First-principles data

Within DFT-PBEsol, Sc2NbVGa4Sb4 (space group C222, orthorhombic) is found to have a density of states within about 0.4 eV of the Fermi level of 0.517 states/eV per atom. ordered AgGaSe0.5S1.5 (space group P1, triclinic) (P1 order with 50% unlike pairs) was studied in DFT-PBEsol, where its density of states within about 0.4 eV of the Fermi level equals 0.182 states/eV per atom and its energy relative to the C2 order equals 139.2 meV/atom. Measurements on CoFe (Pm-3m) find an ordered moment of 2.9 μB (for Fe). CoFe (space group Pm-3m) was studied in RPBE (remark: doubtful: the cells may differ in a second way, such as a distortion that only some of them made, so their differences needn't come from the stated change), where its density of states within about 0.4 eV of the Fermi level equals 0.629 states/eV per atom, its spin polarisation near the Fermi level equals -54.32 % and its largest spin moment on one atom equals 2.734 μB. Within DFT-PBEsol, ScMn2AlC (space group P4/mmm) (spins alternating (100) planes) is found to have a density of states within about 0.4 eV of the Fermi level of 0.996 states/eV per atom, a largest spin moment on one atom of 1.192 μB and an energy relative to the ferromagnetic start of 79.16 meV per Mn atom.